Computed values

| formula | symmetry | system | observed | functional | result |
|---|---|---|---|---|---|
| Sn3GeO4 | Pm | - | - | rVV10 | lowest optical phonon at the zone centre (negative if imaginary) 23.52 cm⁻¹ |
| Ag₂LuSe₆Sr₂Y | Cm, monoclinic | - | - | SevenNet-l3i5 (machine-learned potential) | energy of formation -1.49 eV/atom |
| ScAl3N4 | P3m1 | -2% biaxial strain in the (0001) plane | - | PBEsol | energy relative to the unstrained cell 10.37 meV/atom; mean in-plane stress, positive in tension -7.520 GPa |
| VMoN2 | Amm2 | - | - | HISS | density of states within about 0.2 eV of the Fermi level 0.409 states/eV per atom |
| Ba2Ca2As2O | I4/mmm | - | - | HSE06 | calculated band gap 1.12 eV |
| CdMgSSe | Pmm2, orthorhombic | under biaxial strain of -1.5% in the (001) plane | - | PBEsol | lowest optical phonon at the zone centre (negative if imaginary) 37.80 cm⁻¹ |
| AsO₅Ta | P4/nmm, tetragonal | - | - | optPBE-vdW | volume 13.2 Å³/atom |
| monoclinic gallium oxide | - | at 10 GPa | Ga2O3 (monoclinic, C2/m) at ambient pressure: band gap = 4.9 eV | PBEsol | calculated band gap 2.63 eV |
| LaRhAs | P63/mmc | - | - | r2SCAN | density of states within about 0.2 eV of the Fermi level 0.937 states/eV per atom |
| InSnSb2 | Cmmm | on the lattice of AuSnSb2 | - | HSE06 | calculated band gap 0.00 eV |
| AlC₂PZr₄ | P-6m2, hexagonal | - | - | PBEsol | bulk modulus 149 GPa |
| GeHg₂P₄Sn | I-4, tetragonal | - | - | HSE06 | calculated band gap 0.59 eV |
| Pd₄TaTiZn₂ | Cmmm, orthorhombic | - | - | r2SCAN | volume 14.8 Å³/atom |
| MgPt₂Si₂Sr | P-3m1, trigonal | - | - | PBEsol | energy of formation -0.86 eV/atom |
| CuLiSc₂Se₄ | I-42m, tetragonal | - | - | r²SCAN+D3(BJ)-ATM | volume 24.8 Å³/atom |
| TiIrNiZn | I-4m2 | - | - | SevenNet-l3i5 (machine-learned potential) | elastic constant C44 66.16 GPa; Poisson's ratio (Hill average) 0.397; longitudinal speed of sound in a polycrystal 4.715 km/s; transverse speed of sound in a polycrystal 1.948 km/s; elastic Debye temperature 274.3 K |